Computed values

Crystal & Space group & System & Theory & Result \\
\hline
WReB (tungsten rhenium boride) & Ima2, orthorhombic & (233) slab & r²SCAN & specific surface energy 3.16 J/m2 \\
MgNi2Si & Fm-3m & - & GGA-PBEsol & atomic volume 11.7 Å³/atom \\
GaCuTeSe & Cc, monoclinic & - & r²SCAN+rVV10 & compression modulus 65 GPa \\
Tl3PO4 & P63 & - & r²SCAN & atomic volume 20.0 Å³/atom \\